{"formula": "NZP-type KZr2(AsO4)3", "xc": "r2SCAN meta-GGA", "shortest As–O distance [angstrom]": 1.68, "shortest Zr–O distance [angstrom]": 2.06, "shortest K–O distance [angstrom]": 2.82}
{"formula": "YScAgGa", "sg": "F-43m", "xc": "r2SCAN meta-GGA", "shortest Sc–Ag distance [angstrom]": 3.03, "shortest Y–Ag distance [angstrom]": 3.03, "shortest Y–Ga distance [angstrom]": 3.03}
{"formula": "Na3WF7", "sg": "Cm, monoclinic", "xc": "r2SCAN+U", "shortest W–F distance [angstrom]": 2.00, "shortest Na–F distance [angstrom]": 2.23}
{"formula": "Y3RhIr2In3", "sg": "P-62m", "xc": "r2SCAN meta-GGA", "shortest Rh–In distance [angstrom]": 2.73, "shortest Ir–In distance [angstrom]": 2.84, "shortest Y–Ir distance [angstrom]": 2.99}
{"formula": "Mg2Au3Sn", "sg": "P4/mmm", "xc": "r2SCAN meta-GGA", "shortest Mg–Au distance [angstrom]": 2.81, "shortest Au–Sn distance [angstrom]": 3.04}
{"formula": "Li2Fe2Si4O11", "sg": "P-1, triclinic", "xc": "r2SCAN+U", "shortest Si–O distance [angstrom]": 1.59, "shortest Li–O distance [angstrom]": 1.95, "shortest Fe–O distance [angstrom]": 2.00}
{"formula": "Zr5Rh", "sg": "P4/mmm", "xc": "r2SCAN meta-GGA", "shortest Zr–Rh distance [angstrom]": 2.84, "NN Zr–Zr separation [angstrom]": 3.13}
{"formula": "NiCmO3", "sg": "Pnma", "xc": "r2SCAN+U", "shortest Ni–O distance [angstrom]": 1.96, "Cm–O nearest-neighbor distance [angstrom]": 2.31}
{"formula": "NaTlOsF6", "sg": "P312, trigonal", "xc": "r2SCAN meta-GGA", "shortest Os–F distance [angstrom]": 1.95, "shortest Na–F distance [angstrom]": 2.30, "shortest Tl–F distance [angstrom]": 2.78}
{"formula": "KCrF3", "sg": "P4/mmm, tetragonal", "xc": "r2SCAN+U", "shortest Cr–F distance [angstrom]": 1.99, "shortest K–F distance [angstrom]": 2.82}
{"formula": "C7H4FO5PZn2", "sg": "P21/c", "xc": "r2SCAN+rVV10", "shortest H–C distance [angstrom]": 1.08, "shortest C–O distance [angstrom]": 1.26, "NN C–C separation [angstrom]": 1.39, "shortest P–O distance [angstrom]": 1.51, "shortest Zn–O distance [angstrom]": 1.92, "shortest Zn–F distance [angstrom]": 2.00}
{"formula": "Rb2LiGdCl6", "sg": "Fm-3m", "xc": "r2SCAN+rVV10", "shortest Li–Cl distance [angstrom]": 2.51, "shortest Gd–Cl distance [angstrom]": 2.64, "shortest Rb–Cl distance [angstrom]": 3.64}
{"formula": "Na2Sc2USe6", "sg": "C2/m, monoclinic", "xc": "r2SCAN+rVV10", "shortest Sc–Se distance [angstrom]": 2.72, "shortest U–Se distance [angstrom]": 2.82, "shortest Na–Se distance [angstrom]": 2.94}
{"formula": "C12H18CuN4O4", "sg": "P21, monoclinic", "xc": "r2SCAN+rVV10", "shortest H–O distance [angstrom]": 0.97, "shortest N–H distance [angstrom]": 1.02, "shortest H–C distance [angstrom]": 1.08, "shortest C–O distance [angstrom]": 1.26, "shortest N–C distance [angstrom]": 1.32, "NN C–C separation [angstrom]": 1.39}
{"formula": "WPt6Ag", "sg": "P4/mmm, tetragonal", "xc": "r2SCAN meta-GGA", "NN Pt–Pt separation [angstrom]": 2.73, "shortest W–Pt distance [angstrom]": 2.73, "shortest Pt–Ag distance [angstrom]": 2.81}
{"formula": "Fe10O11", "sg": "P-1, triclinic", "xc": "r2SCAN+U", "shortest Fe–O distance [angstrom]": 2.02}
{"formula": "Mg2TiTa2O8", "sg": "C2/c, monoclinic", "xc": "r2SCAN+U", "shortest Ta–O distance [angstrom]": 1.83, "shortest Mg–O distance [angstrom]": 1.98, "shortest Ti–O distance [angstrom]": 2.16}
{"formula": "La2CuZnAl6", "sg": "P4mm, tetragonal", "xc": "r2SCAN meta-GGA", "shortest Cu–Al distance [angstrom]": 2.42, "shortest Zn–Al distance [angstrom]": 2.48, "shortest La–Al distance [angstrom]": 3.21}
{"formula": "ScTaNi4Al2", "sg": "P4/mmm, tetragonal", "xc": "r2SCAN meta-GGA", "shortest Ni–Al distance [angstrom]": 2.53, "shortest Ta–Ni distance [angstrom]": 2.53, "shortest Sc–Ni distance [angstrom]": 2.65}
{"formula": "Hf4Mn3Rh", "sg": "P2/m, monoclinic", "xc": "r2SCAN meta-GGA", "shortest Hf–Mn distance [angstrom]": 2.76, "shortest Hf–Rh distance [angstrom]": 2.79}
{"formula": "Fr2NaVF6", "sg": "C2/m, monoclinic", "xc": "r2SCAN+U", "shortest V–F distance [angstrom]": 1.94, "shortest Na–F distance [angstrom]": 2.30, "shortest Fr–F distance [angstrom]": 3.17}
{"formula": "K4Pa3UTe8", "sg": "R-3m, rhombohedral", "xc": "r2SCAN+rVV10", "shortest Pa–Te distance [angstrom]": 3.14, "shortest U–Te distance [angstrom]": 3.16, "shortest K–Te distance [angstrom]": 3.45}
{"formula": "Fr2NiI5", "sg": "I4mm, tetragonal", "xc": "r2SCAN+U+rVV10", "shortest Ni–I distance [angstrom]": 2.64, "shortest Fr–I distance [angstrom]": 3.97}
{"formula": "MgPd14Ag", "sg": "Amm2, orthorhombic", "xc": "r2SCAN meta-GGA", "NN Pd–Pd separation [angstrom]": 2.75, "shortest Mg–Pd distance [angstrom]": 2.76, "shortest Pd–Ag distance [angstrom]": 2.77}
{"formula": "Hf2Pd9Zn", "sg": "P4/mmm, tetragonal", "xc": "r2SCAN meta-GGA", "shortest Hf–Pd distance [angstrom]": 2.75, "NN Pd–Pd separation [angstrom]": 2.76, "shortest Pd–Zn distance [angstrom]": 2.76}
{"formula": "V2Rh6Ir", "sg": "C2/m, monoclinic", "xc": "r2SCAN meta-GGA", "shortest V–Rh distance [angstrom]": 2.58, "NN Rh–Rh separation [angstrom]": 2.60, "shortest V–Ir distance [angstrom]": 2.64}
{"formula": "Y5SiSe4", "sg": "I4/m, tetragonal", "xc": "r2SCAN meta-GGA", "shortest Y–Si distance [angstrom]": 2.78, "shortest Y–Se distance [angstrom]": 2.89}
{"formula": "CaAu6Zn", "sg": "P4/mmm", "xc": "r2SCAN meta-GGA", "shortest Au–Zn distance [angstrom]": 2.64, "NN Au–Au separation [angstrom]": 2.65, "shortest Ca–Au distance [angstrom]": 3.10}
{"formula": "Sr2AgGa3", "sg": "Pmm2, orthorhombic", "xc": "r2SCAN meta-GGA", "NN Ga–Ga separation [angstrom]": 2.53, "shortest Ag–Ga distance [angstrom]": 2.62, "shortest Sr–Ga distance [angstrom]": 3.39, "shortest Sr–Ag distance [angstrom]": 3.40}
{"formula": "BaSrCaWO6", "sg": "P-1, triclinic", "xc": "r2SCAN meta-GGA", "shortest W–O distance [angstrom]": 1.92, "shortest Ca–O distance [angstrom]": 2.28, "shortest Sr–O distance [angstrom]": 2.56, "shortest Ba–O distance [angstrom]": 2.71}
{"formula": "Na6Po2O", "sg": "P-3m1, trigonal", "xc": "r2SCAN meta-GGA", "shortest Na–O distance [angstrom]": 2.28, "shortest Na–Po distance [angstrom]": 3.35}
{"formula": "TiCo4Sn", "sg": "F-43m", "xc": "r2SCAN meta-GGA", "NN Co–Co separation [angstrom]": 2.39, "shortest Co–Sn distance [angstrom]": 2.82, "shortest Ti–Co distance [angstrom]": 2.82}